DFT results

At the DFT (r2SCAN) level, an added Ti atom in a-Ta50C25N25 (relaxed from the largest voids, site-averaged) (remark: a learned potential made the glass) shows a QB(Ti) at the TS of the lowest-Ea hop of 1.46 e, a volume enclosed by the zero-flux surfaces around Ti at the lowest-barrier hop's saddle point of 9.8 Å^3, a local moment on the Ti atom at the top of the lowest migration barrier of 0.0 μB and a distance from Ti to its nearest atom at the easiest hop's saddle of 1.97 angstrom.